First-principles data

Crystal & Case & Method & Co-N bond length of the newly formed bond in the product [angstrom] \\
\hline
β-Si3N4(0001) surface with 6.0 NH2/nm² and 6.0 NH/nm² & reaction N-H* + Co(iPr-amd)2 → N-Co(iPr-amd)* + HiPr-amd (first ligand exchange; iPr-amd = N,N'-diisopropylacetamidinato), in-plane supercell area 1.50 nm² & r²SCAN+rVV10 & 1.96 \\